## β-Si3N4(0001) with mixed OH/NH termination (6.0 and 6.0 groups per nm², respectively), reaction O-H* + Hf(MeCp)2Me2 → O-Hf(MeCp)2Me* + CH4 (Hf(MeCp)2Me2 = dimethylbis(methylcyclopentadienyl)hafnium), 1.50 nm² supercell, gas pressure 10 Pa
transition-state theory on HSE06-D3(BJ)//r²SCAN+rVV10 results
remark: r2SCAN+rVV10 missed its lab check on sticking probabilities; the slab has a lower form
log10 of net reaction events per site per second at 150 °C, disregarding competing reactions: 2.0
log10 of net reaction events per site per second at 250 °C, disregarding competing reactions: 1.3
log10 of net reaction events per site per second at 350 °C, disregarding competing reactions: 0.8
log10 of net reaction events per site per second at 450 °C, disregarding competing reactions: 0.5

## a-SiO2 (4.1 OH/nm²), reaction O-H* + HfCl4 → O-HfCl3* + HCl at a full inhibitor layer of benzotriazole (bound by benzotriazole + OH* → C6H4N3* + H2O; 2.1 per nm²), 1.45 nm² supercell, gas pressure 10 Pa
transition-state theory on ωB97M-V//r²SCAN+rVV10 results
remark: not checked against measurements; one patch of a glass that a learned potential made; the slab has a lower form; with estimated vibrations
log10 of net reaction events per site per second at 150 °C, disregarding competing reactions: 1.9
log10 of net reaction events per site per second at 250 °C, disregarding competing reactions: 2.7
log10 of net reaction events per site per second at 350 °C, disregarding competing reactions: 2.2

## bare W(110), reaction [C2H5O]* + Mo(PhEt)2 → [C2H5O]Mo(PhEt)* + PhEt (Mo(PhEt)2 = bis(ethylbenzene)molybdenum) at a full inhibitor layer of ethanol (bound by EtOH → C2H5O* + ½ H2; 6.7 per nm²), 1.48 nm² cell, gas at 10 Pa
transition-state theory on optB88-vdW//r²SCAN+rVV10 results
remark: not checked against measurements; from a constrained structure, not a true saddle; its electronic state is in doubt; the final products' energy is unknown; with estimated vibrations
log10 of net reaction events per site per second at 150 °C, disregarding competing reactions: -59.5
log10 of net reaction events per site per second at 250 °C, disregarding competing reactions: -48.7
log10 of net reaction events per site per second at 350 °C, disregarding competing reactions: -41.3

## a-Al2O3 (7.2 OH/nm²), reaction [C5H9O2]* + Mo(CO)6 → [C5H9O2]Mo(CO)5* + CO at a full inhibitor layer of pivalic acid (bound by tBuCOOH + OH* → C5H9O2* + H2O; 3.6 per nm²), less one molecule per cell,, 1.11 nm² supercell, gas pressure 10 Pa
transition-state theory on r²SCAN+rVV10 results
remark: not checked against measurements; one patch of a glass that a learned potential made; the slab has a lower form; with estimated vibrations
log10 of net reaction events per site per second at 150 °C, disregarding competing reactions: -15.0
log10 of net reaction events per site per second at 250 °C, disregarding competing reactions: -12.2
log10 of net reaction events per site per second at 350 °C, disregarding competing reactions: -10.2

## a-HfO2 (6.7 OH/nm²), reaction [I]* + HfCp(NMe2)3 → NMe2* + [I]Hf(C5H5)(NMe2)2 (HfCp(NMe2)3 = (cyclopentadienyl)tris(dimethylamido)hafnium) at a full inhibitor layer of iodoethane (bound by EtI → C2H5* + I*; 1.7 per nm²), less one molecule per cell,, 1.19 nm² supercell, gas pressure 10 Pa
transition-state theory on ωB97M-V//r²SCAN+rVV10 results
remark: not checked against measurements; in the adsorbed product the ligand only bridges to the surface; one patch of a glass that a learned potential made; other bonds change too; with estimated vibrations
log10 of net reaction events per site per second at 150 °C, disregarding competing reactions: -9.1
log10 of net reaction events per site per second at 250 °C, disregarding competing reactions: -6.6
log10 of net reaction events per site per second at 350 °C, disregarding competing reactions: -6.0

## bare (0001) face of cobalt, reaction Ru(EtCp)2 → C14H17Ru* + H* (by C-H scission; Ru(EtCp)2 = bis(ethylcyclopentadienyl)ruthenium) at a full inhibitor layer of butanal (bound by butanal → C4H7O* + ½ H2; 6.1 per nm²), less one molecule per cell,, 1.47 nm² supercell, gas pressure 10 Pa
transition-state theory on rev-vdW-DF2//r²SCAN+rVV10 results
remark: not checked against measurements; assumes that the H is carried off; the reference layer relaxed to a lower form; with estimated vibrations
log10 of net reaction events per site per second at 150 °C, disregarding competing reactions: -14.7
log10 of net reaction events per site per second at 250 °C, disregarding competing reactions: -12.2
log10 of net reaction events per site per second at 350 °C, disregarding competing reactions: -10.4

## bare (111) face of copper, reaction Hf(MeCp)2Me(OMe) → Hf(MeCp)2(OMe)* + Me* (Hf(MeCp)2Me(OMe) = methoxo(methyl)bis(methylcyclopentadienyl)hafnium) at a full inhibitor layer of butanethiol (bound by BuSH → C4H9S* + ½ H2; 6.1 per nm²), less one molecule per cell,, 1.48 nm² supercell, gas pressure 10 Pa
transition-state theory on optB88-vdW//r²SCAN+rVV10 results
remark: not checked against measurements; a lower path may exist; a product has no bond to the surface, and might desorb; a surface atom is drawn up, over an unknown barrier; an unconfirmed saddle; the product can fall back, so it assumes a further step that takes 1 s; with estimated vibrations
log10 of net reaction events per site per second at 150 °C, disregarding competing reactions: -26.1
log10 of net reaction events per site per second at 250 °C, disregarding competing reactions: -23.4
log10 of net reaction events per site per second at 350 °C, disregarding competing reactions: -22.1

## Cu2O(100) with a bridging OH density of 5.6 nm⁻², as a model of the native oxide on Cu, reaction C4H12NSi* + H2O → C4H13NOSi + H* at a full inhibitor layer of bis(dimethylamino)dimethylsilane (bound by SiMe2(NMe2)2 + H* → SiC4H12N* + C2H7N; 1.4 per nm²), 1.43 nm² supercell, gas pressure 10 Pa
transition-state theory on rev-vdW-DF2//r²SCAN+rVV10 results
remark: r2SCAN+rVV10 missed its lab check on layers' densities and losses; with estimated vibrations
log10 of net reaction events per site per second at 150 °C, disregarding competing reactions: -13.4
log10 of net reaction events per site per second at 250 °C, disregarding competing reactions: -10.8
log10 of net reaction events per site per second at 350 °C, disregarding competing reactions: -9.0
log10 of net reaction events per site per second at 450 °C, disregarding competing reactions: -7.7

## bare (0001) face of ruthenium, reaction MoCl5 → MoCl4* + Cl* at a full inhibitor layer of butanal (bound by butanal → C4H7O* + ½ H2; 3.8 per nm²), 1.57 nm² supercell, gas pressure 10 Pa
transition-state theory on r²SCAN+rVV10 results
remark: not checked against measurements; a higher saddle may lie on the way; from a constrained structure, not a true saddle; the adsorbed precursor is ionized, so this holds only at about one per cell; the inhibitors move aside, over an unknown barrier; the product can fall back, so it assumes a further step that takes 1 s; the top may be a constrained point on the way into the layer; with estimated vibrations
log10 of net reaction events per site per second at 250 °C, disregarding competing reactions: 4.1
log10 of net reaction events per site per second at 400 °C, disregarding competing reactions: 3.3
log10 of net reaction events per site per second at 550 °C, disregarding competing reactions: 0.2

## 0.50 ML O/Mo(110) in the (2×1) phase (3-fold hollow sites), reaction RuO4 → RuO3* + O*, 1.12 nm² supercell, gas pressure 10 Pa
transition-state theory on optB88-vdW//r²SCAN+rVV10 results
remark: r2SCAN+rVV10 missed its lab check on sticking probabilities; a higher saddle may lie on the way; includes a rearrangement of the surface; other bonds change too; the adsorbed molecule has a nearly broken bond; the product can fall back, so it assumes a further step that takes 1 s
log10 of net reaction events per site per second at 150 °C, disregarding competing reactions: -3.2
log10 of net reaction events per site per second at 250 °C, disregarding competing reactions: -2.5
log10 of net reaction events per site per second at 350 °C, disregarding competing reactions: -2.1
log10 of net reaction events per site per second at 450 °C, disregarding competing reactions: -1.7

## AlN(0001) with 0.75 ML NH2 + 0.25 ML NH3 on the surface Al atoms, reaction AcOH → C2H3O2* + H* (AcOH = acetic acid), 1.00 nm² supercell, gas pressure 10 Pa
transition-state theory on optB88-vdW//r²SCAN+rVV10 results
remark: r2SCAN+rVV10 missed its lab check on sticking probabilities; the polar slab has an unscreened field; the product can fall back, so it assumes a further step that takes 1 s
log10 of net reaction events per site per second at 150 °C, disregarding competing reactions: -3.8
log10 of net reaction events per site per second at 250 °C, disregarding competing reactions: -5.5
log10 of net reaction events per site per second at 350 °C, disregarding competing reactions: -6.7
log10 of net reaction events per site per second at 450 °C, disregarding competing reactions: -7.6

## pristine (100) surface of TiN, reaction MoO2Cl2 → MoO2Cl* + Cl* at a full inhibitor layer of thiophene (bound by thiophene → C4H3S* + ½ H2; 3.9 per nm²), less one molecule per cell,, 1.78 nm² supercell, gas pressure 10 Pa
transition-state theory on optB88-vdW//r²SCAN+rVV10 results
remark: not checked against measurements; its electronic state is in doubt; the inhibitors move aside, over an unknown barrier; the product can fall back, so it assumes a further step that takes 1 s; with estimated vibrations
log10 of net reaction events per site per second at 250 °C, disregarding competing reactions: -3.3
log10 of net reaction events per site per second at 400 °C, disregarding competing reactions: -2.3
log10 of net reaction events per site per second at 550 °C, disregarding competing reactions: -1.7

## amorphous TiO2 with 4.1 OH per nm², reaction O-H* + Ru(cymene)(chd) → O-Ru(cymene)(chd·H)* (Ru(cymene)(chd) = (1,3-cyclohexadiene)(p-cymene)ruthenium), 1.46 nm² cell, gas at 10 Pa
transition-state theory on optB88-vdW//r²SCAN+rVV10 results
remark: r2SCAN+rVV10 missed its lab check on sticking probabilities; a lower path may exist; one patch of a glass that a learned potential made; the product can fall back, so it assumes a further step that takes 1 s
log10 of net reaction events per site per second at 150 °C, disregarding competing reactions: 3.8
log10 of net reaction events per site per second at 250 °C, disregarding competing reactions: 2.2
log10 of net reaction events per site per second at 350 °C, disregarding competing reactions: -0.7
log10 of net reaction events per site per second at 450 °C, disregarding competing reactions: -2.8

## H-terminated Si(100)-(2×1), one H per surface dimer atom, reaction Si-H* + SiH2I2 → Si-I* + SiH3I, 1.18 nm² supercell, gas pressure 10 Pa
transition-state theory on HSE06-D3(BJ)//r²SCAN+rVV10 results
remark: r2SCAN+rVV10 missed its lab check on sticking probabilities
log10 of net reaction events per site per second at 150 °C, disregarding competing reactions: -9.5
log10 of net reaction events per site per second at 250 °C, disregarding competing reactions: -7.7
log10 of net reaction events per site per second at 350 °C, disregarding competing reactions: -6.4
log10 of net reaction events per site per second at 450 °C, disregarding competing reactions: -5.5